Simulation summary

* Zn₄Pt₂Rh (I4/mmm, no. 139): r2SCAN electric field gradient V_zz at Pt -21.9 ×10²¹ V/m², EFG asymmetry parameter η at the Pt site 0.67
* AuS (C2/c, no. 15): r2SCAN luminous transmittance of a 10 nm thick film 45 %
* Ba3CdTa2O9 (P-3m1), Ni on Ta's site: r2SCAN with HSE06 band edges transition level ε(2+/+) measured from the VBM 0.14 eV
* LaH₆P₃O₆ (P1̄, no. 2), temp. 300 K: r2SCAN median mean free path of heat carriers 22 nm, median lifetime of heat-carrying phonons 8.2 ps